Simulation summary

MgSc2Cu [P4/mmm] | r²SCAN | electronic density of states near the Fermi level (within about 0.2 eV): 0.632 states/eV per atom | average Fermi velocity: 3.777 10⁵ m/s | unscreened plasma energy averaged over polarisation directions: 3.880 eV | in-plane Drude plasma frequency: 3.834 eV | Drude plasma frequency for light polarized along c: 3.970 eV | ⟨ρλ⟩ (orientational average): 14.85 10⁻¹⁶ Ω m²
Ta2Pb [I4/mmm], -3.6% biaxial strain parallel to (110), zero out-of-plane strain | HSE | electronic density of states near the Fermi level (within about 0.2 eV): 0.263 states/eV per atom | average Fermi velocity: 6.424 10⁵ m/s | elastic strain energy: 71.69 meV/atom | mean in-plane stress σ_∥ (positive = tensile): -18.20 GPa
AlB2-type ScB2 [P6/mmm], +3% uniaxial strain parallel to [0001] | GGA-PBEsol | electronic density of states near the Fermi level (within about 0.2 eV): 0.327 states/eV per atom | average Fermi velocity: 5.999 10⁵ m/s | elastic strain energy: 9.726 meV/atom | uniaxial normal stress (compression negative): 10.37 GPa
BaRuRhP2 [I-4m2] | TPSS | electronic density of states near the Fermi level (within about 0.2 eV): 0.391 states/eV per atom
Pt3Pd2Cu [P-3m1] | HSE | electronic density of states near the Fermi level (within about 0.2 eV): 0.952 states/eV per atom
Y3SbS2 [Immm] | BEEF-vdW | electronic density of states near the Fermi level (within about 0.2 eV): 0.423 states/eV per atom
CuNb2S5O [P1], +4.5% uniaxial strain along [010], other dimensions held | HSE | electronic density of states near the Fermi level (within about 0.2 eV): 0.198 states/eV per atom | elastic strain energy: 10.69 meV/atom | uniaxial normal stress (compression negative): 3.500 GPa
ScLaAl2Si2 [P-3m1] | LAK | electronic density of states near the Fermi level (within about 0.2 eV): 0.304 states/eV per atom
Ti3N [R-3c] | GGA-PBEsol | electronic density of states near the Fermi level (within about 0.2 eV): 0.787 states/eV per atom | VRH shear modulus G: 85.47 GPa | E_Hill: 219.1 GPa | elastic tensor component C11: 281.5 GPa | elastic tensor component C12: 104.5 GPa | elastic tensor component C13: 110.7 GPa
AuAgIn3Sn [Pmm2], external pressure of 4.5 GPa | WC | electronic density of states near the Fermi level (within about 0.2 eV): 0.358 states/eV per atom
Mn2SnSe4 [Cmmm] | optB86b-vdW | electronic density of states near the Fermi level (within about 0.2 eV): 0.176 states/eV per atom | maximum spin magnetic moment on a single atom: 4.129 μ_B
TiIr7 [Fm-3m], +2% biaxial strain parallel to (001), zero out-of-plane strain | GGA-PBEsol | electronic density of states near the Fermi level (within about 0.2 eV): 0.661 states/eV per atom | elastic strain energy: 27.42 meV/atom | mean in-plane stress σ_∥ (positive = tensile): 14.77 GPa
TiNbRu3Al [Amm2] | mTASK | electronic density of states near the Fermi level (within about 0.2 eV): 0.149 states/eV per atom
Cu2Ga2Ge [P-3m1] | DFT-LDA | electronic density of states near the Fermi level (within about 0.2 eV): 0.340 states/eV per atom
B19 TiNi [Pmma] | LAK | electronic density of states near the Fermi level (within about 0.2 eV): 0.838 states/eV per atom | average Fermi velocity: 2.882 10⁵ m/s
Pd3WS3Se2 [Cm] | r2SCAN+D3(BJ)+SOC (remark: doubtful: the average over energy may be far from the value at the Fermi level itself, and can even change the other way) | electronic density of states near the Fermi level (within about 0.2 eV): 0.418 states/eV per atom
Cu3AsSe4 [I-42m], +1.6% uniaxial strain parallel to [001] | PBEsol+SOC | electronic density of states near the Fermi level (within about 0.2 eV): 0.314 states/eV per atom
SrMg3Cu2 [P6/mmm], lattice fixed to that of SrMg3Ag2 | OFR2 | electronic density of states near the Fermi level (within about 0.2 eV): 0.522 states/eV per atom
VRu [Cmmm] | WC | electronic density of states near the Fermi level (within about 0.2 eV): 1.516 states/eV per atom | average Fermi velocity: 2.748 10⁵ m/s
Ti2CuPdAl2 [C2/m] | HSE | electronic density of states near the Fermi level (within about 0.2 eV): 0.425 states/eV per atom | spin polarization around the Fermi energy: -0.47 % | maximum spin magnetic moment on a single atom: 1.244 μ_B
ScTi2N3 [P-3m1], lattice fixed to that of ScHf2N3 | HISS+SOC | electronic density of states near the Fermi level (within about 0.2 eV): 0.249 states/eV per atom
Ti3Te [Pm-3m] | HISS | electronic density of states near the Fermi level (within about 0.2 eV): 0.772 states/eV per atom
NiSi2P3 [Imm2], +2% uniaxial strain parallel to [100] | AM05 | electronic density of states near the Fermi level (within about 0.2 eV): 0.271 states/eV per atom
La2Bi [I4/mmm] | r2SCAN+rVV10 | electronic density of states near the Fermi level (within about 0.2 eV): 1.238 states/eV per atom
HfWSi2C4 [P3m1] | AM05 | electronic density of states near the Fermi level (within about 0.2 eV): 0.322 states/eV per atom
Cd2Zn3Al [R-3m], lattice fixed to that of Mg2Zn3Al | HSE | electronic density of states near the Fermi level (within about 0.2 eV): 0.304 states/eV per atom
RhRu2Al3 [P4/mmm] | HSE | electronic density of states near the Fermi level (within about 0.2 eV): 0.363 states/eV per atom
ScZrTi2As2 [I4mm] | r²SCAN | electronic density of states near the Fermi level (within about 0.2 eV): 0.661 states/eV per atom
infinite-layer SrCuO2, -0.8% isotropic strain within the (001) plane | HSE | electronic density of states near the Fermi level (within about 0.2 eV): 0.137 states/eV per atom | elastic strain energy: 1.959 meV/atom | mean in-plane stress σ_∥ (positive = tensile): -3.020 GPa
EuGe2-type BaSi2, +1.5% isotropic strain within the (10-10) plane | GGA-PBEsol | electronic density of states near the Fermi level (within about 0.2 eV): 0.364 states/eV per atom | average Fermi velocity: 5.811 10⁵ m/s | elastic strain energy: 3.497 meV/atom | mean in-plane stress σ_∥ (positive = tensile): 1.365 GPa
MgTaPt2 [P4/mmm] | HSE | electronic density of states near the Fermi level (within about 0.2 eV): 0.278 states/eV per atom | average Fermi velocity: 8.158 10⁵ m/s
NbB4 [Immm] | MS-PBEl | electronic density of states near the Fermi level (within about 0.2 eV): 0.285 states/eV per atom